DFT results

1. Ti3TaNb2W3Al3 (space group Cmm2): TM density of states within about 0.4 eV of the Fermi level 0.570 states/eV per atom
2. ScTi2Fe3 (space group P4/mmm, tetragonal): r2SCAN+rVV10 density of states within about 0.4 eV of the Fermi level 0.704 states/eV per atom
3. Sc2PdAu3 (space group P4mm, tetragonal): HSE06 density of states within about 0.4 eV of the Fermi level 0.364 states/eV per atom
4. Ta4Rh3Au (space group I4/mmm): r2SCAN density of states within about 0.4 eV of the Fermi level 0.713 states/eV per atom, highest zone-centre vibration of the computed cell 223.6 cm⁻¹, energy of mixing from TaRh and TaAu in the P4/mmm structure 8.978 meV/atom
5. ordered Mg0.5Cd0.5Cu2O3 (space group Pmm2, orthorhombic): AM05+U (remark: doubtful: a missing or small moment may come from starting with too little spin, or none) density of states within about 0.4 eV of the Fermi level 0.306 states/eV per atom
6. Mo2WRu3Ni6 (space group C2/m), -3.6% biaxial strain in the (001) plane: rev-vdW-DF2 density of states within about 0.4 eV of the Fermi level 0.864 states/eV per atom
7. LaPdZnGa2 (space group F222, orthorhombic): r2SCAN density of states within about 0.4 eV of the Fermi level 0.584 states/eV per atom
8. Cu10InSn (space group C2/m): optB88-vdW density of states within about 0.4 eV of the Fermi level 0.277 states/eV per atom
9. TiCoNi (space group Imma, orthorhombic): r2SCAN (remark: doubtful) density of states within about 0.4 eV of the Fermi level 1.049 states/eV per atom, spin polarisation near the Fermi level -32.82 %, highest zone-centre vibration of the computed cell 393.8 cm⁻¹, largest spin moment on one atom 1.463 μB
10. Ga6N2P3As (space group P3m1, trigonal): r2SCAN+rVV10+SOC density of states within about 0.4 eV of the Fermi level 0.047 states/eV per atom
11. Ca2O2BrCl2 (space group C2/m, monoclinic): HSE06 density of states within about 0.4 eV of the Fermi level 0.324 states/eV per atom, highest zone-centre vibration of the computed cell 1135 cm⁻¹
12. alpha-MoB2 (space group P6/mmm, hexagonal): r2SCAN density of states within about 0.4 eV of the Fermi level 0.470 states/eV per atom